DFT results

1. reaction Ir(C2H4)2(acac)* + H* → Ir(C2H4)2* + Hacac* on Ir(211), Hacac: acetylacetone (enol), acac: acetylacetonate: RPBE//rev-vdW-DF2 (remark: DFT didn't follow the whole path) transition-state energy relative to the separately adsorbed reactants 0.65 eV
2. dimerized Si(100) (2×1) with a monolayer of H, one on each dimer atom, N atom (in C4H12N2Sb; bonded to 2 C and Sb; one of 2 alike) of the adsorbed product of the step Si-H* + Sb(NMe2)3 → Si-Sb(NMe2)2* + HNMe2, surface concentration Γ = 0.85 nm⁻²: HSE06 ΔSCF on r2SCAN+rVV10 geometries (remark: not checked against measurements; the product may have lower forms; less sure, as electrons probably drifted into a level that the hole pulls down) core-level N 1s binding-energy shift (relative to N bonded to 2 C and Sb in gaseous Sb(NMe2)3) -0.94 eV
3. a single Ir adatom at a B step (with a triangular microfacet) of Mg(0001): r2SCAN+rVV10 (remark: the adatom is metastable, as it's lower once it enters or rearranges the surface) adatom energy at the step bottom relative to the terrace -1.523 eV
4. pristine (-111) facet of m-ZrO2, Zr atom (bonded to 3 N, H and 5 C, and to O of the surface) of intact adsorbed ZrCp(NMe2)3, surface concentration Γ = 0.75 nm⁻²: HSE06 ΔSCF on r2SCAN+rVV10 geometries (remark: not checked against measurements; less sure for a transition metal in a compound) ΔEB Zr 3d5/2 relative to ZrCp(NMe2)3 in the gas phase, Zr with 3 N and 5 C neighbours 1.45 eV